SrZn2PtGe (I4mm) / r2SCAN / mean atomic volume 20 Å³/atom